First-principles data

According to PET-MAD-S 1.6 (machine-learned potential), VPd₂ (space group Immm) (under uniaxial strain of -2.4% in the [001] direction) has a softest optical mode frequency at q = 0 (negative if unstable) of 134.9 1/cm.

According to DFT (LDA), VWCr₂ (space group Fm3̄m) has an elastic tensor component C44 of 88.72 GPa, a Poisson's ratio (Voigt–Reuss–Hill average) of 0.321, an aggregate compressional wave velocity VP of 6.253 km s⁻¹, a polycrystalline transverse sound velocity of 3.212 km s⁻¹ and a ΘD (elastic) of 462.5 K.

At the GW (G₀W₀@HSE06) level, AlB₃N₄ (space group P4̄m2) (under uniaxial strain of +1.5% in the [110] direction) shows a calculated energy gap of 5.09 eV.

According to DFT-PBEsol, Ce2Zn2Al4SiGe (space group Amm2) has a net magnetic moment μ of 0.08 μB per atom.

According to DFT-r2SCAN, chalcopyrite copper indium telluride (+5.4% [110]/[001] shear strain) has a softest optical mode frequency at q = 0 (negative if unstable) of 51.04 1/cm.

At the DFT-HSE06 level, Na₂SrGeBr₆ (space group R3) shows a heat of formation of -1.57 eV per atom.

At the GW (G₀W₀@PBEsol) level, RbK₄CuO₂S (space group P4/mmm) shows a calculated min. direct gap of 2.653 eV.

According to r2SCAN+rVV10, YIn4N5 (space group I-4m2) has a calculated energy gap of 0.31 eV.